Calculated properties

## cadmium iron sulfide (Cd₂₅Fe₂S₂₇) (Imm2), near configuration
r2SCAN+rVV10 results
remark: doubtful: the moment doesn't fit the electron count, so bands are partly filled on this k-mesh
calculated largest spacing between adjacent energy levels near the Fermi level: 0.299 eV
calculated energy of the lowest unoccupied state relative to the highest occupied state: 0.000 eV

## Hf2VSnSe8 (P2/m), sheet, 2 layers
r2SCAN+D3(BJ) results
remark: not the ground state
E_vac − E_CBM: 5.80 eV